## KNaMg2F6 (space group P4/mmm), F-site O (2-fold site), 8.33% O
r2SCAN results
net spin moment of the cell: 1 μB
largest spin moment on one atom: 0.786 μB

## ordered Sn0.5Ge0.5 (space group Imm2), Ge-site P (site 3 of 5), 1 in 15
r²SCAN+rVV10 results
density of states within about 0.4 eV of the Fermi level: 0.132 states/eV per atom